Calculated properties

hydroxylated α-cristobalite SiO₂(101) with 4.9 single silanols per nm², reaction O-Mn(C5H5)* + HCOOH → O-Mn(O2CH)* + CpH (co-reactant's ligand exchange; following O-H* + MnCp2 → O-Mn(C5H5)* + CpH; the grafted Mn is bonded to one O and one OH of the surface), surface supercell of 1.63 nm²; transition-state theory on ωB97M-V//r2SCAN+rVV10 (remark: r2SCAN+rVV10 missed its lab check on barriers; the reference surface isn't in its lowest form; the reference surface relaxed to a lower form; the surface rearranged as it relaxed); log10 of the number of barrier crossings per second per free site from the gas at 1 Torr, 300 °C: 4.4; log10 of the number of barrier crossings per second per free site from the gas at 1 Torr, 400 °C: 3.9; log10 of the rate constant in s⁻¹ from the adsorbed state at 100 °C: 6.1; log10 of the rate constant in s⁻¹ from the adsorbed state at 200 °C: 7.6; log10 of the rate constant in s⁻¹ from the adsorbed state at 300 °C: 8.5; log10 of the rate constant in s⁻¹ from the adsorbed state at 400 °C: 9.2
polar orthorhombic (Pca21) Hf0.5Zr0.5O2 with Tm on 6.25% of the cation sites and compensating vacancies on 1.56% of the O sites, stress-free, one quasi-random Hf15Zr15Tm2O63 cell; r²SCAN; mean strain-clamped static permittivity, electronic plus ionic: 23.4; ε11^S (static, a = long axis): 20.2; low-frequency dielectric constant along [010], clamped cell: 24.9; εcc(0) at fixed strain, c being the polar axis: 25.1
clean RuAl(110) surface, Cl atom (bonded to Nb) of intact adsorbed NbCl5, θ = 1.00 nm⁻²; PBEsol ΔSCF on r2SCAN+rVV10 geometries (remark: not checked against measurements; at best metastable, as a reacted form is lower; a charge-transfer final state, so the main line may lie higher); ΔEB(Cl 2p3/2) + Φ(adsorbate-free surface), relative to the average over 5 Cl bonded to Nb in gaseous NbCl₅: -3.61 eV
O* on Mo(321) with 3.0 pre-adsorbed (CH₃)₃CN* per nm², A = 1.67 nm²; r2SCAN+rVV10//rev-vdW-DF2 (remark: the same calculation in rev-vdW-DF2 missed its lab check on clean surfaces; the layer has a lower arrangement that the search missed; the search may have missed a lower arrangement of the layer; the clean surface's cell may differ in width); ΔE_ads relative to the clean surface (positive = weaker adsorption): 0.08 eV
non-crystalline In–Ga–Zn oxide with [In]:[Ga]:[Zn] = 4:1:1, O atom (neighbours Zn at 1.90 Å (which has 3 O), In at 2.11 Å (5 O), In at 2.14 Å (6 O), In at 2.46 Å (6 O); 2.28 Å from the defect) at an O vacancy (charge +2; the missing O was bonded to 2 In and 1 Zn; nearest metals In at 2.3 Å, Zn at 2.4 Å, In at 2.6 Å, Zn at 2.9 Å and In at 3.1 Å); r2SCAN with half a core hole (remark: such values missed their lab check; a learned potential made the glass); O K-edge onset energy relative to that of the same atom in the defect-free cell: 0.10 eV; O K-edge NEXAFS centroid shift referenced to the same atom without the defect: -0.29 eV
Ti3SiC2 (space group P63/mmc), La migration by the vacancy mechanism, on Si's site, paired with a vacancy of Si; r²SCAN (remark: this method missed its lab check); activation energy of diffusion at a fixed vacancy concentration: 0.60 eV
monoclinic gallium oxide, Ga-site As (As_Ga), charge +1, spin 1/2, on the Ga site with 4 O at a mean 1.84 Å, about Cs symmetry, nucleus: Ga with 6 O at 1.93 to 2.07 Å, 3.35 Å from the atom with the most spin, mean of 2 alike; PBEsol on HSE06 geometries (remark: this charge is never the stable one; the isotropic part lacks core polarization); Fermi contact term for ⁶⁹Ga: 59.1 MHz; ⁶⁹Ga anisotropic hyperfine parameter b (A∥ = a + 2b): 2.75 MHz
O interstitial near the amorphous Al₂O₃/amorphous InGaZnO₄ interface, 1.5 Å into the amorphous InGaZnO4 from interface 2, bonded to 1 In + 2 O at charge +2, bonded to 1 Al + 1 Ga + 1 In + 1 Zn at charge -2; HSE06 (remark: one site in one model; a metastable level; includes a wider rearrangement of the stack; not converged with the cell's size; its depth differs with its charge; this method missed its lab check; includes rebonding); vertical defect level above the valence band edge of amorphous InGaZnO₄, charge state -1 to -2: 2.84 eV; reorganisation energy released in charge state -2 after vertical charge transition from -1: 1.74 eV; vertical defect level above the valence band edge of amorphous InGaZnO₄, charge state -2 to -1: 0.27 eV; reorganisation energy released in charge state -1 after vertical charge transition from -2: 0.83 eV; ΔQ = (Σ mi ΔR_i²)^½ between charge states -1 and -2: 11.9 amu^½ Å
zinc-blende ZnS (space group F-43m), Rh on Zn's site, with the pure elements as reservoirs; r2SCAN with HSE06 band edges (remark: not checked against measurements); midgap formation energy: 2.54 eV; equilibrium charge state for a mid-gap Fermi level: 0.00 e
cubic scandium oxide (space group Ia3̄), diffusion of the Sn_Sc-V_Sc complex, path: the lowest for long-range travel, charge -2; PBEsol (remark: not checked against measurements); activation energy for migration: 2.66 eV
amorphous HfO₂ film with Ti₃AlC(001) top and bottom electrodes, Al atom (bonded to 1 N at 1.84 Å and 7 Ti at 2.79 to 3.17 Å; bonded to the added N; in the electrode's outer plane) at N on O's site (1.6 Å into the amorphous HfO2 from the electrode's outer plane) in a stack; PBEsol ΔSCF on r2SCAN geometries (remark: atoms' shifts narrowly missed their lab check; one small model of the interface; the stack's own moments are left out; the frozen core made Al's shifts 12% off in test molecules); Al 2p XPS peak shift on the binding-energy scale, measured from the mean position inside the defect-free electrode: 0.28 eV; Al 2p binding energy shift due to initial-state effects, relative to the line averaged over the electrode interior before the defect is introduced: 0.18 eV; final-state contribution to the Al 2p core-level shift relative to the mean line inside the electrode without the defect: 0.10 eV
Pb₂ZrTiO₆ (PZT 50/50) (space group R3m), Ti-site Pd (Pd_Ti); r2SCAN with HSE06 band edges (remark: less sure for a partly filled d or f shell; the host's gap is unsure); (2-/4-) CTL above the VBM: 2.50 eV; (2-/4-) CTL below the CBM: 1.37 eV